First-principles data

Task: estimate the Hartree-Fock result for Sn at the Fe position (SnFe) (site 2 of 2) in angelellite (Fe4As2O11) (1 in 8) (remark: not the ground state; doubtful: the run may have ended in a false, metastable or unconverged electronic or spin state).
Answer: largest spin moment on one atom 4.564 μB

Q: What does BEEF-vdW give for NiFe4(10-11) surface in No. 166 (4.2 Å film)?
A: The work function is 4.5 eV.

Task: estimate the vdW-DF-cx result for Cu at the Pt position (CuPt) in a sheet of PdPtTe3S (1 in 4) (remark: doubtful).
Answer: work function 4.7 eV

Q: What does LDA give for a neutral C vacancy in NpB2C in R-3m (24-atom cell, from the pure elements) (remark: doubtful: it includes the strain energy of another functional's geometry)?
A: The formation energy is 1.5 eV.

Task: estimate the r²SCAN result for AuLa2Ge(110) surface in No. 123 (7.7 Å film).
Answer: density of states within about 0.2 eV of the Fermi level 0.686 states/eV per atom

Task: estimate the HSE06 result for N at the O position (NO) in PbFCl-type EuOCl in No. 129 (1 in 8).
Answer: density of states within about 0.4 eV of the Fermi level 0.000 states/eV per atom, net spin moment of the cell 47 μB and largest spin moment on one atom 5.966 μB

Q: What does r²SCAN give for SnZnRhIr(110) surface in No. 216 (6.6 Å film)?
A: The work function is 4.8 eV.

Task: estimate the mBEEF result for Fe4NbZr3P4 in No. 6.
Answer: density of states within about 0.4 eV of the Fermi level 0.591 states/eV per atom and energy of mixing from ZrFeP and NbFeP in the Pnma structure 3.671 meV/atom

Q: What does PET-OMAD-S (machine-learned potential) give for Ta2Sr4PN5 in No. 15 (far pair)?
A: The interaction energy of the pair (negative for attraction) is -0.419 eV.

Q: What does r2SCAN+D3(BJ)-ATM give for Au at the Zn position (AuZn) (next to 4 Se) in ZnHgSeTe in No. 115 (1 in 8) (remark: doubtful: the moment doesn't fit the electron count, so bands are partly filled on this k-mesh)?
A: The net spin moment of the cell is 0.746 μB and the largest spin moment on one atom is 0.146 μB.

Q: What does PET-MAD-S 1.6+D3(BJ) (machine-learned potential) give for chalcopyrite GaInSb2?
A: The volume is 31 Å³/atom.

Q: What does LDA give for GaZn2Hf2 in No. 65 (remark: doubtful: it includes the strain energy of another functional's geometry)?
A: The formation energy is -0.3 eV/atom.